First-principles data

Q: What does DFT-PBE give for Mn6FeNi7 [P4/mmm]?
A: The density of states N(E) averaged over approximately E_F ± 0.4 eV is 0.853 states/eV per atom, the spin polarization P close to the Fermi level is -53.34 % and the maximum local spin moment is 3.544 μ_B.

Q: What does DFT (LDA) give for Co4B3 [C2/c]?
A: The density of states N(E) averaged over approximately E_F ± 0.4 eV is 0.910 states/eV per atom.

Task: estimate the LDA (VWN) result for Hf5ZrN6 [P-6m2].
Answer: density of states N(E) averaged over approximately E_F ± 0.4 eV 0.254 states/eV per atom

Task: estimate the AM05 result for Mn4Hg3Pd [Im-3m] (remark: doubtful: the average over energy may be far from the value at the Fermi level itself, and can even change the other way).
Answer: density of states N(E) averaged over approximately E_F ± 0.4 eV 0.658 states/eV per atom

Q: What does DFT-PBEsol give for Zr3NbMo2N6 [Cm] (-1% biaxial strain in the (010) plane)?
A: The density of states N(E) averaged over approximately E_F ± 0.4 eV is 0.297 states/eV per atom, the energy difference ΔE with respect to the unstrained lattice is 4.315 meV/atom and the mean in-plane stress (negative in compression) is -6.090 GPa.

Task: estimate the DFT-PBE result for In3Cu5O4 [Cm] (remark: doubtful).
Answer: density of states N(E) averaged over approximately E_F ± 0.4 eV 0.204 states/eV per atom

Q: What does DFT-PBE give for Sr4As3 [I-43d] (remark: doubtful)?
A: The density of states N(E) averaged over approximately E_F ± 0.4 eV is 0.604 states/eV per atom.

Task: estimate the DFT (LDA) result for PtSSe [P1].
Answer: density of states N(E) averaged over approximately E_F ± 0.4 eV 0.206 states/eV per atom

Q: What does DFT (LDA) give for MoVSn2Se8 [P2/m]?
A: The density of states N(E) averaged over approximately E_F ± 0.4 eV is 0.583 states/eV per atom.

Q: What does BLYP give for Nb5MoC3B3 [P3m1] (at 7.5 GPa)?
A: The density of states N(E) averaged over approximately E_F ± 0.4 eV is 0.435 states/eV per atom.

Q: What does DFT-PBEsol give for Hf2WTiO8 [Cmm2]?
A: The density of states N(E) averaged over approximately E_F ± 0.4 eV is 0.355 states/eV per atom, the spin polarization P close to the Fermi level is 58.35 % and the maximum local spin moment is 1.054 μ_B.

Task: estimate the DFT-PBEsol result for Li2La2Ti3S10 [I4/mmm] (at 4 GPa) (remark: doubtful).
Answer: density of states N(E) averaged over approximately E_F ± 0.4 eV 0.131 states/eV per atom